[r²SCAN+rVV10] Fm-3m NbC(100) on Cm B4C(010) (remark: this method failed a lab check: work of separation): work per unit area to separate the interface into two free surfaces = 2.10 J m⁻²
[r²SCAN+rVV10] P3121 GeO2(10-10) on R-3 CaSnO3(0001): work per unit area to separate the interface into two free surfaces = 1.15 J m⁻², shortest interatomic distance across the interface = 1.82 angstrom, interface dipole Δ = 4.38 eV
[r²SCAN+rVV10] cubic HfO₂(111) grown on SiC(111)B [F-43m]: work per unit area to separate the interface into two free surfaces = 1.26 J m⁻², shortest interatomic distance across the interface = 1.69 angstrom, interface dipole Δ = -1.96 eV
[r²SCAN+rVV10] Cu₃TaTe₄(110) grown on cubic HfO₂(110): work per unit area to separate the interface into two free surfaces = 0.48 J m⁻²
[r²SCAN+rVV10] MgAg(100) grown on trigonal GeO₂(10-11) (remark: this method failed a lab check: work of separation): work per unit area to separate the interface into two free surfaces = 2.12 J m⁻²
[r²SCAN+rVV10] KLaTe₂(01-12) grown on Zr₃GeO₈(101): work per unit area to separate the interface into two free surfaces = 1.00 J m⁻², interface dipole Δ = 1.90 eV
[r²SCAN+rVV10] Pbcn Mo2C(010) on I-42d MgGeAs2(101) (remark: this method failed a lab check: work of separation): work per unit area to separate the interface into two free surfaces = 2.28 J m⁻²
[r²SCAN+rVV10] BL MnS (remark: this method failed a lab check: work of separation): energy per unit area required to separate the layers = 0.314 J m⁻²
[r²SCAN+rVV10] trigonal GeO₂(10-11) grown on RuSi(100): work per unit area to separate the interface into two free surfaces = 1.77 J m⁻², interface dipole Δ = 1.11 eV
[r²SCAN+rVV10] Mo₂C(010) grown on SiS₂(010) (remark: this method failed a lab check: work of separation): work per unit area to separate the interface into two free surfaces = 1.42 J m⁻²
[r²SCAN+rVV10] NiMnSb(100) grown on NbP(001) (remark: the work of separation and contact potential missed their lab checks): work per unit area to separate the interface into two free surfaces = 2.52 J m⁻², work function of NiMnSb minus that of NbP = -0.59 eV
[r²SCAN+rVV10] In(101) grown on TaN(10-10) [P-62m]: work per unit area to separate the interface into two free surfaces = 2.18 J m⁻², shortest interatomic distance across the interface = 2.35 angstrom, work function of In minus that of TaN = -0.75 eV
[r²SCAN+rVV10] hexagonal BN(0001) grown on AgLaOS(001): work per unit area to separate the interface into two free surfaces = 0.23 J m⁻², interface dipole Δ = -1.90 eV
[r²SCAN+rVV10] Cu₂GeS₃(010) grown on Ba₃P₄(100): work per unit area to separate the interface into two free surfaces = 0.79 J m⁻², interface dipole Δ = 2.27 eV
[r²SCAN+rVV10] P-43m Cu3VSe4(110) on F-43m InSb(110): work per unit area to separate the interface into two free surfaces = 0.45 J m⁻²
[r²SCAN+rVV10] ZrSi₂(010) grown on ScTaO₄(110) (remark: this method failed a lab check: work of separation): work per unit area to separate the interface into two free surfaces = 1.27 J m⁻²
[r²SCAN+rVV10] P-62m Pd2Ge(10-10) on R-3c AlF3(01-12) (remark: this method failed a lab check: work of separation): work per unit area to separate the interface into two free surfaces = 0.34 J m⁻²
[r²SCAN+rVV10] PtSi(011) grown on B₄C(010) (remark: this method failed a lab check: work of separation): work per unit area to separate the interface into two free surfaces = 2.94 J m⁻²
[r²SCAN+rVV10] SnF₃(110) grown on cubic C(110): work per unit area to separate the interface into two free surfaces = 0.64 J m⁻², interface dipole Δ = 1.06 eV
[r²SCAN+rVV10] P63/mmc MoS2(0001) on P3121 GeO2(10-10): work per unit area to separate the interface into two free surfaces = 0.25 J m⁻², shortest interatomic distance across the interface = 3.13 angstrom, interface dipole Δ = -0.05 eV
[r²SCAN+rVV10] MnPt(001) grown on Fe(100): work per unit area to separate the interface into two free surfaces = 5.20 J m⁻², work function of MnPt minus that of Fe = 1.36 eV
[r²SCAN+rVV10] CsH(100) grown on BaAu₂O₄(112): work per unit area to separate the interface into two free surfaces = 1.03 J m⁻²
[r²SCAN+rVV10] NaRhO₂(10-11) grown on Ga₂S₃(010): work per unit area to separate the interface into two free surfaces = 0.91 J m⁻², interface dipole Δ = -2.23 eV
[r²SCAN+rVV10] Fd-3m Lu2Sn2O7(110) on P-43m Cu3VS4(110): work per unit area to separate the interface into two free surfaces = 0.64 J m⁻², interface dipole Δ = -2.62 eV